Simulation summary

- SnSb2S2Te2 (space group R3m, No. 160), +2.4% biaxial strain parallel to (0001): rev-vdW-DF2 strain normal to the (0001) plane -2.646 %
- ZrTa2C3 (space group P-3m1, No. 164), +1.2% biaxial strain parallel to (0001): r2SCAN strain normal to the (0001) plane -0.763 %
- Mn2SeTe (space group P-6m2, No. 187), -1.2% biaxial strain parallel to (0001): PBE strain normal to the (0001) plane 0.923 %
- BeZnSeTe (space group P3m1, No. 156), -3% biaxial strain parallel to (0001): PBEsol strain normal to the (0001) plane 1.478 %
- HgZnSn2O6 (space group R3, No. 146), -1.2% biaxial strain parallel to (0001): PBE strain normal to the (0001) plane 1.151 %
- ZrHf2S4Se2 (space group P3m1), -1% biaxial strain in the (0001) plane: PBE+D3(BJ) strain normal to the (0001) plane 0.391 %
- TiNbC (space group P3m1), -1.5% biaxial strain in the (0001) plane: PBE strain normal to the (0001) plane 0.752 %
- Hf5Al2C3 (space group R-3m, No. 166), +1.5% biaxial strain parallel to (0001): PBE strain normal to the (0001) plane -0.775 %
- Li2TaNbS6 (space group R3, No. 146), +2% biaxial strain parallel to (0001): PBE strain normal to the (0001) plane -1.365 %
- Ta9Co2S6 (space group P-62m), -0.75% biaxial strain in the (0001) plane: PBE strain normal to the (0001) plane 0.705 %
- LiCuBi2S6 (space group R3, No. 146), +2.4% biaxial strain parallel to (0001): PBEsol strain normal to the (0001) plane -2.895 %
- ScTaC2 (space group R-3m, No. 166), +0.8% biaxial strain parallel to (0001): PBEsol strain normal to the (0001) plane -0.461 %